Calculated properties

| compound | system | method | remark | 0 K thermochemical threshold energy [eV] |
|---|---|---|---|---|
| gas-phase dissociative electron attachment e⁻ + SiMe3(dmae) → SiMe2(dmae) + CH3⁻ | dmae: 2-dimethylaminoethoxo | r²SCAN-D4//ωB97X-D3(BJ) | not checked against measurements | 3.72 |